First-principles data

formula & symmetry & system & theory & remark & highest zone-center phonon frequency [cm⁻¹] \\
\hline
NbOCl2Br & C2/m & at 4 GPa & rVV10 & without LO-TO splitting & 407 \\
BaZn2SiGe & Imm2, orthorhombic & - & GGA-PBEsol & without LO-TO splitting & 258 \\
TlSe-type In0.5Ga0.5Te & - & at 4 GPa & r²SCAN & without LO-TO splitting & 236 \\
Ag2CdSiTe4 & I-42m, tetragonal & on the lattice of Ag2ZnSiTe4 & GGA-PBEsol & without LO-TO splitting & 368 \\